Computed values

DFT-r2SCAN gives PdIn2Br4Cl2 (space group I4/mmm) (-1% strain applied along the [001] axis) a ⟨ε⊥⟩ of 0.332 %.
DFT-HSE06 gives CsTlMnCl4Br2 (space group I-4m2) a calculated electronic band gap of 1.4 eV.
DFT (LDA) gives Cu3Co4Si (space group I4/mmm) an electronic DOS in a window of about ±0.2 eV centered on the Fermi energy of 1.078 states/eV per atom, a spin polarization P close to the Fermi level of -70.39 % and a highest spin magnetic moment among all atomic sites of 0.741 μB.
rev-vdW-DF2 gives CdI2-type SiS2 (+4.5% [0001]/[11-20] shear strain) an energy difference ΔE with respect to the unstrained lattice of 1.258 meV per atom and a shear stress component of 0.487 GPa.
DFT-PBEsol gives CrSnO2 (space group P63/mmc) (90° spin-spiral state) a mean nearest-neighbor separation of 2.080 angstrom.
GFN1-xTB (tight binding) predicts that Ga4BP5 (space group I-4m2) has an arithmetic mean of the Voigt and Reuss shear moduli of 42.76 GPa, an E_VRH of 109.1 GPa, a C11 of 143.1 GPa, a C12 of 37.24 GPa, a C13 of 59.14 GPa and a C33 of 131.9 GPa.
DFT-PBEsol gives Fe11Si (space group Cmmm) (pressure: 9 GPa) a magnetic moment per atom of 1.8 μ_B/atom.
SG4 predicts that Hf2IrPtCu2Al2 (space group P-4m2) has an electronic DOS in a window of about ±0.2 eV centered on the Fermi energy of 0.493 states/eV per atom.
optB88-vdW gives ZnCl2 (space group R-3m) a K0 of 27 GPa. Experimentally, ZnCl2 (low-pressure phase) has a bulk modulus of 15.1 GPa.
HSE06+D3 predicts that CS2 (space group P42/mnm) (+0.75% isotropic strain within the (001) plane) has an a-axis length of 5.481 angstrom, a lattice constant c of 6.232 angstrom, a calculated density of 1.351 g/cc, a mean nearest-neighbor separation of 1.542 angstrom, a minimum distance from C to its nearest neighbors of 1.542 angstrom and a d_max from C to its first coordination shell of 1.542 angstrom. In the lab, unstrained CS2 (Cmce) shows a density of 1.554 g/cm³.
rev-vdW-DF2 gives Cu2VTe3 (space group P21/m) a calculated density of 6.662 g/cc, a mean nearest-neighbor separation of 2.591 angstrom, an a-axis length of 7.510 angstrom, a lattice parameter b of 3.755 angstrom, a lattice constant c of 10.25 angstrom and a cell angle beta (conventional cell) of 104.6 deg.
HSE06+D3 predicts that C6H4Br2O2S (space group Pc) has a calculated Eg (direct) of 4.254 eV.